With PBEsol + Landauer transport, we obtain for H at the Σ9 (114)[1-10] symmetric tilt grain boundary in bcc Mo (interstitial, 4.75 solute atoms per nm²) (remark: the same calculation in r2SCAN missed its lab check on pure metals' clean boundaries) a RA_doped − RA_clean of -0.092 fΩ m², a specific resistance of 0.749 fΩ m², a mean electron reflectivity of 48.7 % and a Landauer conductance per unit area of 0.6499 ×10¹⁵ S/m². With r²SCAN + Landauer transport, we obtain for S substituting for Si at the Σ3 (112)[1-10] symmetric tilt grain boundary in fluorite CoSi2 (with 2.89 solute atoms per square nanometre) (remark: this method missed its lab check on pure metals' clean boundaries; the solute changed the boundary's structure; may not be converged) a RA_doped − RA_clean of -0.34 fΩ m², a specific resistance of 1.36 fΩ m², a mean electron reflectivity of 52.6 % and a Landauer conductance per unit area of 0.3853 ×10¹⁵ S/m². With r²SCAN + Landauer transport, we obtain for NiAl (CsCl structure) Σ3 (112)[1-10] STGB containing Si substituted for Al (with 1.24 solute atoms per square nanometre) (remark: this method missed its lab check on pure metals' clean boundaries; may not be converged) a RA_doped − RA_clean of 0.024 fΩ m², a specific resistance of 0.315 fΩ m², a mean electron reflectivity of 24.8 % and a Landauer conductance per unit area of 0.7879 ×10¹⁵ S/m². With LAK + Landauer transport, we obtain for Ti substituting for Al at the Σ3 (112)[1-10] symmetric tilt grain boundary in CsCl-type RuAl (4.59 solute atoms per nm²) (remark: the same calculation in r2SCAN missed its lab check on pure metals' clean boundaries; may not be converged) a RA_doped − RA_clean of 0.056 fΩ m², a specific resistance of 0.753 fΩ m², a mean electron reflectivity of 50.6 % and a Landauer conductance per unit area of 0.6727 ×10¹⁵ S/m². Calculations on Mn at the Σ9 (221)[1-10] symmetric tilt grain boundary in fcc Ir (Ir-site substitution, solute areal density 4.51 nm⁻²) with r²SCAN + Landauer transport (remark: this method missed its lab check on pure metals' clean boundaries; what a magnetic solute adds depends strongly on the functional; may not be converged) yield a RA_doped − RA_clean of 0.227 fΩ m², a specific resistance of 0.861 fΩ m², a mean electron reflectivity of 62.7 % and a Landauer conductance per unit area of 0.7286 ×10¹⁵ S/m². With LAK + Landauer transport, we obtain for S substitutionals on Si sites at the (011) TB in C54 TiSi2 (0.88 solute atoms per nm², with a the shortest axis and c the longest) (remark: the same calculation in r2SCAN missed its lab check on pure metals' clean boundaries; the solute hardly binds there; the solute's site lies off the boundary plane; may not be converged) a RA_doped − RA_clean of 0.084 fΩ m², a specific resistance of 0.898 fΩ m², a mean electron reflectivity of 35.6 % and a Landauer conductance per unit area of 0.3964 ×10¹⁵ S/m². With LAK + Landauer transport, we obtain for H at the asymmetric 35.4° grain boundary (1 -4 1)/(-11 -4 5) (Σ27) in L12 Al3Sc (lowest-energy decoration found, 1.88 solute atoms per nm²) (remark: the same calculation in r2SCAN missed its lab check on pure metals' clean boundaries) a RA_doped − RA_clean of -0.014 fΩ m², a specific resistance of 1.77 fΩ m², a mean reflection coefficient for electrons arriving from the (1 -4 1) grain of 50.8 %, a mean reflection coefficient for electrons arriving from the (-11 -4 5) grain of 49.6 % and a Landauer conductance per unit area of 0.2836 ×10¹⁵ S/m². Calculations on substitutional Cl (Si site) at the (110) twin boundary of NiSi in the MnP structure (with 2.94 solute atoms per square nanometre) with PBEsol + Landauer transport (remark: the same calculation in r2SCAN missed its lab check on pure metals' clean boundaries) yield a RA_doped − RA_clean of 0.67 fΩ m², a specific resistance of 1.82 fΩ m², a mean electron reflectivity of 52.8 % and a Landauer conductance per unit area of 0.2907 ×10¹⁵ S/m².